[DFT (PBEsol)] magnetite (Fe3O4) (space group Fd-3m), +0.8% biaxial strain in the (001) plane (remark: doubtful: the average over energy may be far from the value at the Fermi level itself, and can even change the other way): spin polarization around the Fermi energy = -74.76 %
[DFT (PBE)] Ga2Fe3Nb3C2 (space group #115), on the lattice of Cr3Fe3Ga2C2 (remark: doubtful): spin polarization around the Fermi energy = -8.11 %, largest local spin magnetic moment μ_spin = 1.291 μ_B
[DFT (PBEsol)] CrCaO3 (space group #221), at 2.5 GPa (remark: doubtful): spin polarization around the Fermi energy = 83.25 %
[DFT (PBEsol)] Pt5CoFe6 (space group #123), on the lattice of Fe6CoNi5: spin polarization around the Fermi energy = 13.29 %, largest local spin magnetic moment μ_spin = 2.327 μ_B
[r2SCAN meta-GGA] RuVBa2O6 (space group #123) (remark: doubtful): spin polarization around the Fermi energy = 2.98 %
[SCAN] Fe2KSb2 (space group #139): spin polarization around the Fermi energy = -12.16 %, largest local spin magnetic moment μ_spin = 2.313 μ_B
[DFT (PBE)] Ba2SiVS6 (space group P-3m1) (remark: doubtful): spin polarization around the Fermi energy = 97.52 %, largest local spin magnetic moment μ_spin = 1.070 μ_B
[DFT (PBEsol)] SnRuPb2O6 (space group #123): spin polarization around the Fermi energy = 10.79 %
[DFT (PBEsol)] Bi4Mn2CaBa (space group #99), +2% biaxial strain in the (100) plane, other dimensions held (remark: not the ground state): spin polarization around the Fermi energy = -19.55 %, largest local spin magnetic moment μ_spin = 3.724 μ_B, strain energy E_s = 5.518 meV/atom, mean in-plane stress σ_∥ (positive = tensile) = 1.595 GPa
[DFT-LDA] CoFe7 (space group #229): spin polarization around the Fermi energy = 20.52 %, largest local spin magnetic moment μ_spin = 2.144 μ_B
[DFT (PBEsol)] MnCr2Sb3 (space group #164): spin polarization around the Fermi energy = 10.29 %
[DFT (PBE)] FeLi2Te2 (space group #115), +1% biaxial strain in the (001) plane (remark: not the ground state): spin polarization around the Fermi energy = -98.52 %, largest local spin magnetic moment μ_spin = 3.339 μ_B, strain energy E_s = 0.790 meV/atom, mean in-plane stress σ_∥ (positive = tensile) = 0.454 GPa
[DFT (PBEsol)] PbMn (space group #198): spin polarization around the Fermi energy = -47.43 %, largest local spin magnetic moment μ_spin = 3.220 μ_B
[r2SCAN meta-GGA] Sr2Cu3O4Cl2 (space group I4/mmm): spin polarization around the Fermi energy = 12.23 %
[DFT (PBE)] MoPr2N2O2 (space group #187), at 2.5 GPa (remark: doubtful): spin polarization around the Fermi energy = 81.37 %
[DFT (PBEsol)] Ru2SrGeO6 (space group #123), at 2 GPa: spin polarization around the Fermi energy = 1.71 %
[LAK] MoNbO5 (space group #38): spin polarization around the Fermi energy = 73.46 %, largest local spin magnetic moment μ_spin = 0.877 μ_B
[r2SCAN meta-GGA] VNb2HfO8 (space group #65): spin polarization around the Fermi energy = 84.54 %, largest local spin magnetic moment μ_spin = 1.863 μ_B
[DFT (PBEsol)] RuTiPb2O6 (space group #123) (remark: doubtful): spin polarization around the Fermi energy = 7.12 %, largest local spin magnetic moment μ_spin = 0.097 μ_B
[DFT (PBE)] MnLa2Ba2O6 (space group #139) (remark: doubtful): spin polarization around the Fermi energy = -30.26 %
[DFT (PBE)] Co4CaO8 (space group #166), -1% uniaxial strain along [0001] (remark: doubtful: the average over energy may be far from the value at the Fermi level itself, and can even change the other way): spin polarization around the Fermi energy = -60.45 %
[DFT (PBEsol)] CoNaCs2F6 (space group #225), -1.5% uniaxial strain along [111]: spin polarization around the Fermi energy = -100 %, largest local spin magnetic moment μ_spin = 3.085 μ_B, strain energy E_s = 0.670 meV/atom, longitudinal stress in uniaxial tension (+) or compression (−) = -0.925 GPa
[SCAN] VAlO3 (space group R32): spin polarization around the Fermi energy = 100 %, largest local spin magnetic moment μ_spin = 1.861 μ_B
[revTPSS] NbDyS4 (space group #119), at 3 GPa: spin polarization around the Fermi energy = -91.19 %, largest local spin magnetic moment μ_spin = 4.641 μ_B